First-principles data

- amorphous MoO3 slab with a surface OH density of 4.1 per nm², modeling the native oxide on molybdenum, bis(ethylcyclopentadienyl)ruthenium adsorbed on a full inhibitor layer of acetic acid (bound by AcOH + OH* → C2H3O2* + H2O; 4.1 per nm²), 1.46 nm² cell: transition-state theory on optB88-vdW//r2SCAN+rVV10 (remark: not checked against measurements; a structure isn't fully relaxed; its electronic state is in doubt; one patch of a glass that a learned potential made; the reference layer relaxed to a lower form; with estimated vibrations) Arrhenius activation energy of molecular desorption (250 °C) 0.84 eV, log10 of the rate constant of molecular desorption in s⁻¹ (150 °C) 8.2, log10 of the rate constant of molecular desorption in s⁻¹ (250 °C) 10.2, log10 of the rate constant of molecular desorption in s⁻¹ (350 °C) 11.4
- hydroxylated monoclinic HfO2(-111) slab with a terminal OH density of 2.3 nm⁻² and a bridging OH density of 2.3 nm⁻², reaction O-[C3H9Si]* + MoCl5 → O-MoCl4* + [C3H9Si]Cl at a full inhibitor layer of (dimethylamino)trimethylsilane (bound by SiMe3(NMe2) + H* → SiC3H9* + C2H7N; 3.1 per nm²), less one molecule per cell,, 1.31 nm² cell, gas at 10 Pa: transition-state theory on r2SCAN+rVV10 (remark: not checked against measurements; other bonds change too; the reference layer relaxed to a lower form; with estimated vibrations) log10 of the prefactor of the reaction from the adsorbed state in s⁻¹ (400 °C) 13.2, log10 of the rate constant of the reaction from the adsorbed state in s⁻¹ (400 °C) 6.8
- bare cubic TaN(100), distorted, ethanol adsorbed, 1.54 nm² cell: rev-vdW-DF2//r2SCAN+rVV10 (remark: not checked against measurements; a structure isn't fully relaxed; its electronic state is in doubt; the ideal slab's distortion is peculiar to this cell) molecular adsorption energy (negative if bound) -1.09 eV
- bare Cu(110) surface, reaction Ru(EtCp)2 → Ru(EtCp)* + EtCp* (Ru(EtCp)2 = bis(ethylcyclopentadienyl)ruthenium), 1.08 nm² cell: RPBE//r2SCAN+rVV10 (remark: not checked against measurements) reaction energy (from the separated reactants to the adsorbed products) 1.02 eV